DFT results

F-adsorbed GaN(10-10) (θ = 12.2 F/nm², initially adsorbate-free surface), 0.99 nm² supercell; HSE06//r2SCAN+rVV10 (remark: a rebuilt layer, which a real surface needn't reach); change in vacuum level on surface modification, aligned to the potential in the slab interior: 2.14 eV
aqueous conversion of [NbOF3(H2O)2] (distorted octahedral, singlet) to [NbOF3(H2O)] (square pyramidal, singlet), H₂O(l) used to balance the equation; PBE0-D3(BJ)/SMD//B3LYP-D4 with no outer waters (remark: not checked against measurements); standard Gibbs energy change (ΔG°, 25 °C): 13.7 kJ/mol
amorphous phase of Pd80Si20, without spin polarization; DFT (r2SCAN) (remark: a learned potential made the glass); mean Bader charge of Pd: -0.27 e; mean Bader charge of Si: 1.08 e
interstitial H in a stack of amorphous Al2O3 between Mo(110) electrodes, 9.0 Å from the electrode's outer plane at interface 2, in the amorphous Al2O3, 8.9×10¹³ per cm²; hybrid DFT (HSE06) (remark: one site in one model; a lone defect's would differ; only one void was searched; not checked against measurements); defect formation energy at the electrode Fermi level, referenced to H2 molecules: 0.20 eV
gas-phase reaction Ru(C2H5)Cp(CO)2 + cyclo[CH2SiH2CH2SiH2] → Ru(CH2SiH2CH2SiH2CH2CH3)Cp(CO)2, second reactant: a molecular model of a carbosilane ring of two Si; surface modeled: a low-k organosilicate; ωB97X-D3(BJ); ΔS_rxn at 298 K and 1 bar: -171.9 J/(mol K); ΔZPE_rxn: 7.0 kJ/mol
intermediate in the gas-phase formation of MoO2BrCl and Al(CH3)2Br from MoO2Br2 and Al(CH3)2Cl via ligand exchange, singlet, both breaking and forming bonds present; PW6B95-D3(BJ)//ωB97X-D3(BJ) (remark: not checked against measurements); 298 K enthalpy referenced to the isolated reactants: -46.3 kJ/mol
Sb substituting for Si at the coincidence interface of tetragonal WSi2(110) with Si-terminated 3C-SiC(111), areal solute density 1/0.71 nm⁻², commensurate 4:9 surface cells, θ = 0.2°, ε(SiC) = -1.7%, -2.5%; DFT (r2SCAN) (remark: not checked against measurements; an idealized interface, with no sites tried inside the SiC); energy change on moving the solute from a substitutional site in bulk WSi2 to the most stable segregation site: -1.71 eV
amorphous indium gallium zinc oxide with an atomic ratio of In:Ga:Zn = 2:2:1, In atom (bonded to 6 O at 2.07 to 2.48 Å), defect-free quenched configuration #3; DFT (r2SCAN) (remark: such values missed their lab check, which had only other elements; a learned potential made the glass); ¹¹⁵In quadrupolar coupling constant C_Q: -277 MHz; quadrupolar asymmetry: 0.73
GaH2Br⁻(g) → GaHBr⁻(g) + H(g); ωB97M-V//ωB97X-D3(BJ) (remark: not checked against measurements); dissociation energy D_0: 1.98 eV
clean copper (111) surface, pentanenitrile adsorbed, surface cell area 0.88 nm²; transition-state theory on optB88-vdW//r2SCAN+rVV10 (remark: not checked against measurements); activation energy for molecular desorption from the Arrhenius equation at 250 °C: 0.71 eV; decadic logarithm of the molecular desorption rate constant in s⁻¹ at 150 °C: 8.6; decadic logarithm of the molecular desorption rate constant in s⁻¹ at 250 °C: 10.2; decadic logarithm of the molecular desorption rate constant in s⁻¹ at 350 °C: 11.3; decadic logarithm of the molecular desorption rate constant in s⁻¹ at 450 °C: 12.1
parallel-plate capacitor of wurtzite-type Al0.67Sc0.33N(0001) with both Pt(111) plates grounded, 8 cation planes thick, ordered alloy with zigzag chains of the rarer cation, at -1% biaxial strain, fcc Pt strained to fit the film, abrupt single-domain model; r2SCAN+rVV10 (remark: not checked against measurements); zero-field surface-normal polarization of the local structure at mid-thickness (layered hexagonal P6₃/mmc phase taken as P = 0): 114.6 μC cm⁻²; electric displacement field at the center of the film: 115.7 μC cm⁻²; out-of-plane strain at the film center relative to bulk with the same in-plane lattice parameters: 0.2 %; bulk-averaged out-of-plane polar cation–anion offset Δz_bulk: 0.54 Å
Br2 on Si(111) whose top Si atoms each carry one H, intact molecule, surface coverage 0.87 nm^-2; rev-vdW-DF2//r2SCAN+rVV10 (remark: not checked against measurements; at best metastable, as a reacted form is lower in r2SCAN+rVV10); adsorption energy E_ads (negative = exothermic): -0.34 eV
alpha-cristobalite SiO2 (101) surface, single silanol coverage 4.9 /nm², reaction O-Hf(C5H5)(NMe2)2* + H → O-Hf(C5H5)(NMe2)* + HNMe2 (ligand's removal by a hydrogen atom; following O-H* + HfCp(NMe2)3 → O-Hf(C5H5)(NMe2)2* + HNMe2; the grafted Hf is bonded to one O of the surface), 1.63 nm² supercell; HSE06-D3(BJ)//r2SCAN+rVV10 (remark: not checked against measurements); apparent activation energy (TS relative to the separated reactants): -0.25 eV
ScAl7N8 (space group Cm), interstitial Cl, an ordered alloy; hybrid DFT (HSE06) (remark: the guest may have taken a host atom's site); shortest Cl–Al separation, defect charge +3: 2.29 Å; shortest Cl–Al separation, defect charge +2: 2.30 Å
gaseous BMe2Cl, name: chlorodimethylborane; binary-encounter-Bethe (BEB) theory on Hartree-Fock orbitals with an ωB97M-V threshold (remark: not checked against measurements); total ionization cross section at an incident electron energy of 12 eV: 0.153 Å²; total ionization cross section at an incident electron energy of 15 eV: 0.950 Å²; total ionization cross section at an incident electron energy of 20 eV: 3.46 Å²; total ionization cross section at an incident electron energy of 30 eV: 7.07 Å²; total ionization cross section at an incident electron energy of 50 eV: 10.1 Å²; total ionization cross section at an incident electron energy of 70 eV: 10.7 Å²
nitrogen incorporated in place of oxygen in an amorphous InGaZnO4 network quenched at 3 kelvin per picosecond, at the position of a host O atom formerly bound to Ga (1.89 Å), Ga (1.89 Å) and Ga (1.92 Å); HISS (remark: a learned potential made the glass; not checked against measurements, and a related check on crystals missed; a single hole may be bound too weakly; one site in one model; includes a lasting rearrangement of the glass); (0/1+) charge transition level below the CBM: 0.86 eV; (1-/0) charge transition level below the CBM: 1.28 eV; (0/1+) charge transition level above the VBM: 2.59 eV; (1-/0) charge transition level above the VBM: 2.17 eV
P21/c Hf0.5Zr0.5O2 with 6.25% of the cations replaced by Lu, charge-balanced by O vacancies at 1.56% site concentration, fully relaxed, single Hf15Zr15Lu2O63 SQS; HSE06 on r2SCAN+rVV10 geometries (remark: not checked against measurements); shift of the highest occupied level from its position in the polar Pca2_1 phase, using anion alignment: 0.03 eV; E_CBM − E_CBM(polar Pca21 phase), aligned at the anions: 0.06 eV
3C-SiC, Zr dopant on a C site; r2SCAN with HSE06 band edges; lowest thermodynamically stable charge state: 0.00 e
clean tungsten (110) surface, reaction HfCl4 → HfCl3* + Cl* at a full inhibitor layer of 1,2-ethanedithiol (bound by ethanedithiol → C2H4* + 2 S* + H2; 2.0 per nm²), 1.48 nm² supercell, gas pressure 10 Pa; transition-state theory on optB88-vdW//r2SCAN+rVV10 (remark: not checked against measurements; an unconfirmed saddle; the inhibitors move aside, over an unknown barrier; the product can fall back, so it assumes a further step that takes 1 s; with estimated vibrations); log10 of the net rate per site in s⁻¹ at 150 °C, ignoring competing reactions: -3.9; log10 of the net rate per site in s⁻¹ at 250 °C, ignoring competing reactions: -5.9; log10 of the net rate per site in s⁻¹ at 350 °C, ignoring competing reactions: -7.1
a-Al2O3/a-SiO2 interface with a nearby oxygen vacancy, distance to interface 2 = 1.4 Å, in a-SiO2, neighbors 1 × Al, 1 × Si, EF − E_VBM(a-Al2O3) = 0, μ from the O2 molecule; hybrid DFT (HSE06) (remark: one site in one model; not converged with the cell's size; not checked against measurements); ΔEf, charge state +1: 2.97 eV; ΔEf, charge state 0: 5.36 eV
amorphous HfO2 on amorphous SiO2, Si atom (bonded to 1 H at 1.59 Å and 4 O at 1.64 to 1.81 Å; bonded to the added H; 2.4 Å into the amorphous SiO2 from the interface) at interstitial H (charge -1; 0.9 Å into the amorphous SiO2 from the interface) in a stack; PBEsol ΔSCF on HSE06 geometries (remark: atoms' shifts narrowly missed their lab check; one small model of the interface; the frozen core made Si's shifts 12% too large in test molecules); final-state relaxation contribution to the Si 2p BE shift vs. the same atom with no defect: -0.21 eV
aqueous oxidation of the Si-Si bond of Si(GeH3)(SiH3)(OH)-SiH3 (a cluster model of SiGe) by peracetic acid, 3 additional explicit water molecules, 1 M etchant, stepwise oxidation; B3LYP-D4/C-PCM (remark: this method missed its lab check); Gibbs free energy rise ΔG (25 °C, between the two barrier-defining points of ωB97M-V): 79.2 kJ/mol
SiO2 on Si0.5Ge0.5(001) pseudomorphic to Si, Si dangling bond (backed by two Si and one Ge, a model of the Pb1 centre) near the interface, 1.0 Å into the Si0.5Ge0.5 from interface 1, total charge +1, reaction: Si-H + H on an anion → bare Si + H2; hybrid DFT (HSE06) (remark: one path at one site in one model; this method missed its lab check); transition-state energy relative to an isolated neutral dangling bond, gas-phase H2 and a hole at the valence-band maximum of Si0.5Ge0.5: 0.67 eV
hydroxylated monoclinic HfO2(-111), with 2.3 terminal OH and 2.3 bridging OH per nm², O atom (in C5H7O2; bonded to C, and to Hf of the surface; accepting an H bond from O; one of 2 alike) of reacted acetylacetone (enol) (split into C5H7O2 (on Hf) and H (on O)), coverage 0.76 per nm²; PBEsol ΔSCF on r2SCAN+rVV10 geometries (remark: not checked against measurements; other products may be lower); chemical shift ΔEb of the O 1s photoelectron line against C-bonded O in acetylacetone vapour: -0.52 eV
*SiHF → *SiH + *F on CoSi2(111) (Si-terminated); rev-vdW-DF2; length of the breaking F-Si bond in the transition state: 2.32 Å; ν_imag of the transition state (magnitude, slab frozen): 163 cm⁻¹; net Bader charge of the adsorbate at the transition state: -0.45 e; ZPE difference between transition state and initial state: -0.05 eV
gas-phase reaction SeCl2 + NH3 → SeCl(NH2) + HCl; transition-state theory on ωB97M(2)//PBE0-D3(BJ) (remark: not checked against measurements; the barrier from the reactants' complex may be much higher); log10 of the rate per molecule in s⁻¹ at a co-reactant partial pressure of 100 Pa and 200 °C: 0.8; log10 of the rate per molecule in s⁻¹ at a co-reactant partial pressure of 100 Pa and 300 °C: 1.0; log10 of the rate per molecule in s⁻¹ at a co-reactant partial pressure of 100 Pa and 400 °C: 1.3
Cr on W's site beside O on Se's site in free-standing monolayer 2H-WSe2; r2SCAN+rVV10+SOC (remark: such values missed their lab check); (1-/0) charge transition level above the VBM: 0.97 eV; (1-/0) charge transition level below the CBM: 0.44 eV; CTL (0/-1) w.r.t. vacuum: -4.12 eV; (2-/1-) charge transition level above the VBM: 2.11 eV; (2-/1-) charge transition level below the CBM: -0.70 eV; CTL (-1/-2) w.r.t. vacuum: -2.98 eV
amorphous indium gallium zinc oxide with an atomic ratio of In:Ga:Zn = 1:1:2, O atom (neighbours Ga at 1.82 Å (which has 4 O), Zn at 1.94 Å (4 O), In at 2.10 Å (5 O)), defect-free quenched configuration #2, spectral broadening 1 eV, measured ZnO peak used as the energy calibration standard; r2SCAN with a full core hole (remark: such values missed their lab check; a learned potential made the glass); E_onset (O K-edge, σ = 0.25 Mb): 532.03 eV; centre of gravity of the oxygen K-edge X-ray absorption spectrum over 528–548 eV: 538.50 eV; location of the 1st of 2 maxima in the O K-edge absorption cross-section: 536.3 eV; hν at the 2nd of 2 O K-edge absorption maxima: 540.2 eV
the gas-phase dissociative ionization e⁻ + Si(nBu)F2 → Si(nBu)F⁺ + F + 2 e⁻; CCSD(T)//ωB97X-D3(BJ) (remark: not checked against measurements); thermodynamic threshold (T = 0 K): 13.29 eV
adsorbed aluminum cluster of 5 atoms on clean distorted cubic TaN(100), minimum-energy configuration found, non-reacted with the surface; RPBE (remark: the same calculation in r2SCAN+rVV10 missed its lab check; a larger cell may hold a lower, longer shape; a soft, vacancy-free slab, unlike the real crystal); binding energy per atom relative to isolated adatoms (positive = bound): 0.19 eV; detachment energy of one atom to an isolated adatom: 0.24 eV; energy per atom relative to the bulk metal: 0.34 eV; mean adsorption energy per atom relative to free atoms (positive = exothermic): 2.82 eV; E_frag (3 + 2 atoms, fragments adsorbed): 0.20 eV
monoclinic (P21/c) HfO2 with Ti on 12.5% of the cation sites, clamped to the polar phase's (111) plane at 0% biaxial strain, in its own lowest orientation, one quasi-random Hf28Ti4O64 cell; r2SCAN+rVV10 (remark: the monoclinic phase is strongly distorted); Z*(Ti), mean: 5.34 e; Z*(Hf), mean: 5.26 e; Z*(O), mean: -2.63 e
In2O3 (amorphous), O atom (neighbours In at 2.12 Å (which has 5 O), In at 2.22 Å (5 O), In at 2.24 Å (5 O), In at 2.50 Å (6 O); 3.56 Å from the defect) at an O vacancy holding one H (charge 0; as H on metal; the missing O was bonded to 3 In; nearest metals In at 2.1 Å, In at 2.5 Å, In at 2.5 Å, In at 3.3 Å and In at 3.6 Å); LAK on r2SCAN geometries (remark: a learned potential made the glass; it may ionize in a larger cell; this form is never the stable one in HSE06); site-projected s spin magnetisation (PAW sphere): 0.005 electrons; atomic p spin population (PAW sphere): 0.053 electrons